Task: estimate the LAK on r2SCAN geometries result for an In atom (bonded to 5 O and 1 H; to 5 O without the defect; 2.13 Å from the defect) at an O vacancy holding two H (charge +2; as one H on metal and a hydroxyl; the missing O was bonded to 4 In; nearest metals In at 2.1 Å, In at 2.2 Å, In at 2.3 Å, In at 2.3 Å and In at 3.4 Å) in a-InGaZnO (In:Ga:Zn = 10:1:1) (remark: such values missed their lab check, which had only other elements; a learned potential made the glass).
Answer: quadrupole coupling C_Q of ¹¹⁵In 255 MHz

Q: What does scalar-relativistic MP2 give for an isolated pair of neutral Ni and Os atoms (lowest electronic state found, head-on collision, by centre-of-mass energy) (remark: not checked against measurements; lacks spin-orbit coupling, which matters here; less sure, as one determinant describes the pair poorly)?
A: The distance of closest approach (at 1 eV) is 1.677 Å and the distance of closest approach (at 3 eV) is 1.633 Å.

Q: What does a collision-limit estimate on ωB97M(2)//PBE0-D3(BJ) with Lindemann falloff give for the gas-phase reaction TaH3Cp2 → TaHCp2 + H2 (remark: not checked against measurements; the products need a change of spin)?
A: The log10 of an upper bound on the rate constant in s⁻¹ (300 °C, in 100 Pa of N2) is 5.0.

Q: What does RPBE//rev-vdW-DF2 give for COH adsorbed on Si-terminated Mo3Si(110) (remark: the same calculation in rev-vdW-DF2 missed its lab check)?
A: The formation energy (against CH4(g), H2O(g) and H2(g)) is 2.59 eV.

Task: estimate the HSE06 ΔSCF on r2SCAN geometries result for an In atom (with a share of the trapped electrons; neighbours O at 2.19, 2.23, 2.35 and 2.36 Å; nearest metal Zn at 2.69 Å; 3.23 Å from the defect) at interstitial H (charge -1; as a hydroxyl; nearest metals Ga at 2.5 Å, In at 2.6 Å, Zn at 2.8 Å, Zn at 2.9 Å and In at 3.1 Å) in glassy InGaZnO₄ (remark: not checked against measurements; a learned potential made the glass; it may ionize in a larger cell; metals trap two of the electrons, and in HSE06 such forms are almost never as stable as charge +1; without the cell's charged background, about 0.2 eV higher per unit of positive charge).
Answer: core-level In 3d binding-energy shift (relative to its element's mean in the defect-free film) -0.65 eV

Q: What does r2SCAN+rVV10 give for the reaction MoCp2H2 → MoH(C5H5)2* + H* (MoCp2H2 = bis(cyclopentadienyl)dihydridomolybdenum) at a full inhibitor layer of acetic acid (bound by AcOH → C2H3O2* + ½ H2; 7.4 per nm²), less one molecule per cell, on clean W(110) surface (surface cell area 1.48 nm²) (remark: not checked against measurements; from a constrained structure, not a true saddle; its electronic state is in doubt; the inhibitors move aside, over an unknown barrier)?
A: The transition-state energy (relative to the separated reactants) is 2.99 eV, the activation barrier (from the adsorbed state) is 3.43 eV and the shift of the transition-state energy by the inhibitor (inhibited less uninhibited surface, each at its best site) is 8.05 eV.

Task: estimate the r2SCAN ΔSCF result for F on O's site next to a vacancy of O in α-Al2O3 (R-3c) (charge +1, atom: O with 4 Al at 1.88 to 1.96 Å, 2.6 Å from the defect) (remark: such values missed their lab check).
Answer: core-level O 1s binding-energy shift (relative to the perfect crystal) 0.49 eV, initial-state part of the O 1s shift (relative to the perfect crystal) 0.67 eV and final-state (screening) part of the O 1s shift (relative to the perfect crystal) -0.18 eV

Task: estimate the HISS result for one N atom replacing one O atom in amorphous In-Ga-Zn oxide (In:Ga:Zn atomic ratio 1:4:1) (O site, originally CN = 3 with r(O–Ga) = 1.81, 1.91 Å and r(O–In) = 2.12 Å, EC − EF = 0, w.r.t. ½N₂ and ½O₂) (remark: a learned potential made the glass; not checked against measurements, and a related check on crystals missed; one site in one model).
Answer: formation energy (charge +1) 6.15 eV and formation energy (charge -1) 3.13 eV

Task: estimate the ωB97X-D3(BJ) result for gaseous Ru(chd)(CO)⁻ (doublet, anion of: carbonyl(1,3-cyclohexadiene)ruthenium).
Answer: Hirshfeld charge on the Ru atom 0.11 e, Hirshfeld charge on the 1,3-cyclohexadiene ligand -0.69 e, Hirshfeld charge on the carbonyl ligand -0.41 e, Hirshfeld spin population on the Ru atom 0.74, Hirshfeld spin population on the 1,3-cyclohexadiene ligand 0.11 and Hirshfeld spin population on the carbonyl ligand 0.15

Q: What does rev-vdW-DF2 give for an ordered monolayer of the thiol C11H24S (R-SH → RS* + ½ H2, R = undecyl) on bare Cu(100) surface (areal density 5.26 nm⁻², 2-molecule supercell) (remark: this kind of calculation missed its lab check; without the metal adatoms that real thiolates bind)?
A: The monolayer thickness (from the uncoated surface's top atom to the molecules', not counting H) is 14.8 Å.

Q: What does DFT-HSE06 give for Ti on Zr's site in monoclinic ZrO2 (P21/c) (remark: this charge state isn't settled)?
A: The distance from the Ti atom to its nearest neighbour, O (charge +2) is 1.90 Å, the displacement of the Ti atom from the lattice site (charge +2) is 0.26 Å, the distance from the Ti atom to its nearest neighbour, O (charge 0) is 1.85 Å, the displacement of the Ti atom from the lattice site (charge 0) is 0.12 Å, the distance from the Ti atom to its nearest neighbour, O (charge -1) is 2.03 Å and the displacement of the Ti atom from the lattice site (charge -1) is 0.06 Å.

Q: What does r2SCAN+rVV10 give for SiMe2(NMe2)2 adsorbed on hydroxylated hexagonal La2O3(0001), with 10.0 OH per nm² (intact molecule, surface coverage 0.83 nm^-2) (remark: one of several forms of this termination; the surface is metastable, as it has a lower form)?
A: The deformation energy of the surface is 0.07 eV, the deformation energy of the adsorbate is 0.15 eV, the interaction energy of the deformed adsorbate and surface is -1.19 eV and the nonlocal dispersion term of the adsorption energy is -0.57 eV.